Computed values

- Hf3N2 (space group R-3c), (10-11) surface, thickness t = 6.8 Å: GGA-PBEsol computed bandgap 0.00 eV
- ordered BaSe0.5Te0.5 (space group Pmmn): evGW0@r2SCAN computed bandgap 2.92 eV
- KRbCoF6 (space group F-43m): HSE (remark: doubtful: the run may have ended in a false, metastable or unconverged electronic or spin state) computed bandgap 0.90 eV
- HfTiSnS6 (space group Cm): r2SCAN+D3(BJ) computed bandgap 0.76 eV
- Ni5Si2 (space group Cccm), (110) surface, thickness t = 10.0 Å: r2SCAN+rVV10 computed bandgap 0.00 eV
- TaNb2 (space group I4/mmm), (001) surface, thickness t = 19.7 Å: HSE computed bandgap 0.00 eV
- Ca2NCl (space group P63/mmc), (11-20) surface, thickness t = 5.4 Å: HSE computed bandgap 1.57 eV
- In3SnBi (space group C2/m), (110) surface, thickness t = 8.3 Å: TASK computed bandgap 0.00 eV
- Hf5NbB4 (space group P4/m): HSE computed bandgap 0.00 eV
- Ti2AlC (space group R3m), (11-20) surface, 7.6 Å film: HISS computed bandgap 0.00 eV; vs observed: bulk Ti2AlC (MAX phase): band gap = 0 eV (metallic, no gap)
- RuNi2Pt2Pd (space group I-4m2): N12 computed bandgap 0.00 eV
- MnV2Co4Ga (space group I4mm): GAM computed bandgap 0.00 eV
- YIrBi (space group P-62m), (10-10) surface, 19.7 Å film: HSE computed bandgap 0.00 eV
- GaAlNAs (space group P2221): HSEsol computed bandgap 0.00 eV
- Hf2ZnIn (space group P4/mmm), (110) surface, 8.5 Å film: HSE computed bandgap 0.00 eV
- Ti4Rh5Al (space group P4/mmm), (110) surface, thickness t = 4.1 Å: BEEF-vdW computed bandgap 0.00 eV
- CoGaSn (space group Ima2): r²SCAN computed bandgap 0.00 eV
- La6CO5 (space group C2/m), (010) surface, thickness t = 10.9 Å: HISS computed bandgap 0.00 eV
- Na2ZrCl6 (space group R-3), free-standing 2D crystal, 2-layer slab: GW (G0W0@r2SCAN) computed bandgap 7.20 eV
- Sr4Bi2O (space group I4mm), (100) surface, thickness t = 12.4 Å: DFT-LDA computed bandgap 0.00 eV
- Zr2Rh2Ag (space group P4/mbm), (100) surface, 3.7 Å film: SCAN+rVV10 computed bandgap 0.00 eV
- Sc2Ru3Al (space group Cmmm), (100) surface, 10.8 Å film: HSE computed bandgap 0.00 eV
- CaCu2S2 (space group P-3m1), (11-20) surface, thickness t = 15.4 Å: r2SCAN+D4 computed bandgap 1.60 eV
- MnNiP (space group P4/nmm), (001) surface, thickness t = 11.6 Å: HSE computed bandgap 0.00 eV